First-principles data

r2SCAN on HSE06 geometries gives Ti at the Ga position neighboring Ge at the Ga position (Ti$_{Ga}$–Ge$_{Ga}$) in β-Ga$_{2}$O$_{3}$ (charge +1, spin 1/2, on the Ga site with 4 O at a mean 1.84 Å and the Ga site with 6 O at a mean 2.00 Å, about C1 symmetry, nucleus: Ga with 4 O at 1.83 to 1.87 Å, 3.45 Å from the atom with the most spin) a quadrupole coupling eQVzz/h of ⁶⁹Ga of 15.5 MHz and a net spin on the atom (in its Voronoi cell) of 0.001 electrons.
PBEsol on HSE06 geometries predicts that Ge at the Ga position neighboring Fe at the Ga position (Ge$_{Ga}$–Fe$_{Ga}$) in hexagonal GaN (charge 0, spin 2, about C1 symmetry, nucleus: Ga with 4 N at 1.94 to 1.95 Å, 3.22 Å from the atom with the most spin) (remark: the sign means little, as η is near 1) has a quadrupole coupling eQVzz/h of ⁶⁹Ga of -5.20 MHz.